Computed values

| Formula | Symmetry | Case | Theory | Remark | Result |
|---|---|---|---|---|---|
| YCo3O6 | #12 | hole carriers | HSE06 with spin–orbit coupling | - | maximum S²σ/τ at 300 K 26 ×10¹⁰ W/(m K² s); maximum S²σ/τ at 600 K 40 ×10¹⁰ W/(m K² s); maximum S²σ/τ at 900 K 42 ×10¹⁰ W/(m K² s) |
| Ti4AuSi4 | #12 | 197Au Mössbauer spectrum | r²SCAN | - | nuclear quadrupole splitting of Au 0.70 mm/s; Vzz at the Au nucleus 5.82 ×10²¹ V/m²; EFG asymmetry parameter η at the Au site 0.90 |
| RbReCl6 | #148 | - | r²SCAN | - | spin-wave stiffness 403 meV Å²; exchange stiffness 1.6 pJ/m |
| Ag2NiCoF7 | Imma | - | r²SCAN+U | - | average electron effective mass 8.40 m_e |
| Cu2CdSnSe3S | #8 | - | GW (G₀W₀@HSE06) | - | calculated Eg^dir 0.97 eV |
| IrTe2 contact to 1L-InSe | - | - | r²SCAN+rVV10 with HSE06 band edges | this method failed a lab check: a barrier's change between two contacts, against spectra | Schottky barrier height for electrons 0.715 eV; Schottky barrier height for holes 1.697 eV |
| Pm-3m Ca3PN(110) on I4mm Pb2ZrTiO6(100) [perovskite (110)] | - | - | r²SCAN+rVV10 with HSE06 band edges | - | Ev(film) - Ev(substrate) 2.53 eV; Ec(film) - Ec(substrate) 1.04 eV |
| Ag2Zn3F8 | #12 | zinc-on-silver antisite | r²SCAN with HSE06 band edges | - | E(1+/0) - E_VBM 3.48 eV; E_CBM - E(1+/0) 0.12 eV |